Simulation summary

| crystal | case | method | remark | electronic energy of the reactant complex relative to the isolated reactants [kJ/mol] | ΔE_elec of TS1 (Si–O formation, H transfer) vs. separated reactants [kJ/mol] | electronic energy ΔE of the addition intermediate referenced to the free reactants [kJ/mol] | electronic energy change from the isolated reactants to transition state 2 (Si-O bond dissociation) [kJ/mol] | product complex (PC) electronic energy relative to infinitely separated reactants [kJ/mol] |
|---|---|---|---|---|---|---|---|---|
| the aqueous cleavage of the Si-O bond of Si(CH3)2(CH2OC(O)(C(CH3)(=CH2)))-OCH2CH3 by OH⁻ | 3 further explicit waters, etchant at 1 mol/L, associative path | ωB97M-V/SMD//B3LYP-D4 | this method missed its lab check | -40.5 | -13.4 | -38.2 | -15.2 | -74.8 |